{"compound": "K2ScBO4", "space_group": "I-4, tetragonal", "method": "GGA-PBEsol", "bulk elastic modulus [GPa]": 72}
{"compound": "Nb4TiMo", "space_group": "P-3m1, trigonal", "method": "MACE-MPA-0 (machine-learned potential)", "bulk elastic modulus [GPa]": 170}
{"compound": "CaRuNiGa2", "space_group": "I-4m2, tetragonal", "method": "SevenNet-l3i5 (machine-learned potential)", "bulk elastic modulus [GPa]": 85}
{"compound": "Y2ZnAlC", "space_group": "P4/mmm, tetragonal", "method": "GGA-PBEsol", "bulk elastic modulus [GPa]": 94}